First-principles data

formula, system, theory, remark, average ICOHP of the F-Ga bonds for added F coordinated to 1 Ga [eV], ICOBI_avg (F–Ga) for added F with 1 F–Ga bonds
"GaN(10-10), with one NH2 on each top Ga and one H on each top N, after replacing 6.1 NH2 per nm² by F", 0.99 nm² cell, r2SCAN+rVV10, from a provisional projection, -7.03, 0.65